Calculated properties

LAK gives ordered ScBiSe₂Te₀.₅S₀.₅ (C2/m, no. 12) (remark: doubtful: it includes the strain energy of another functional's geometry) a ΔE_mix vs. C2/m Bi₄Se₄TeS and C2/m Sc₄Se₄TeS of 29.73 meV per atom.